r2SCAN+rVV10 run on WCo (Pmma), +0.75% biaxial strain in the (001) plane finished: volume = 12.8 A^3/atom
r2SCAN run on Rb2PdF2I2 (Pmm2) finished: formation energy = -1.77 eV per atom
PBEsol run on Mn4Zn3GaSi4 (Amm2) finished: longitudinal wave velocity of the polycrystalline aggregate = 6.054 km/s, S-wave velocity of the polycrystalline material = 3.257 km/s, θD from elastic constants = 455.5 K
HLE17 run on KBeP (P-6m2) finished: conduction-band effective mass = 0.60 m_0
HSE06 run on InGa2AlSb4 (I-4), +1% uniaxial strain along [110] finished: computed bandgap = 0.91 eV
r2SCAN run on InGaAs2O8 (C2) finished: mass density = 4.178 g/cm^3, mean nearest-neighbour distance = 1.729 angstrom, c = 7.512 angstrom, angle between the a and c axes of the conventional cell = 90.52 deg, average bond length from Ga to its 4 closest atoms = 1.833 angstrom, average bond length from In to its 4 closest atoms = 2.054 angstrom
PET-OMAD-S (machine-learned potential) run on BaCaZn2Ag2 (P-3m1) finished: B0 = 41 GPa
PBEsol run on AlN (P4_2/mnm), +2% biaxial strain parallel to (110), zero out-of-plane strain finished: ΔE vs. the undeformed cell = 12.69 meV per atom, average in-plane stress (tensile positive) = 9.118 GPa
r2SCAN run on Mg2SnGeAsP3 (P1) finished: formation energy = -0.40 eV per atom
MACE-MPA-0+D3(BJ) (machine-learned potential) run on CaZn5S4Se2 (P3m1) finished: volume = 22.0 A^3/atom
HISS+SOC run on Ga4P3N (R3m) finished: computed lowest direct bandgap = 0.502 eV
vdW-DF2 run on YGaH6 (R-3m) finished: formation energy = 0.04 eV per atom
r2SCAN run on TiNbF6 (Fm-3m) (remark: doubtful: the run may have ended in a false, metastable or unconverged electronic or spin state; without LO-TO splitting) finished: highest-frequency Γ mode without LO–TO splitting = 516 cm-1
r2SCAN+D3(BJ) run on Sc2CF2 (R-3m), +2.25% biaxial strain in the (0001) plane finished: computed bandgap = 1.37 eV
HSE06 run on InGa4AsP4 (R3m) finished: volume = 21.9 A^3/atom
PBEsol run on InB2P2Sb (P3m1), on the lattice of GaB2P2Sb finished: near-Fermi-level density of states (DOS, window half-width ≈ 0.2 eV) = 0.174 states/eV per atom